amorphous InGaZnO4, O atom (bonded to 2 In and 1 Ga; 2.91 Å from the defect) at an O vacancy (charge 0; the missing O was bonded to 2 Ga and 1 Zn; nearest metals Ga at 1.6 Å, Ga at 1.6 Å, Zn at 2.0 Å, Zn at 3.8 Å and In at 3.8 Å)
functional: LAK on r2SCAN geometries
remark: such values missed their lab check; a learned potential made the glass
¹⁷O quadrupolar coupling constant C_Q: 4.19 MHz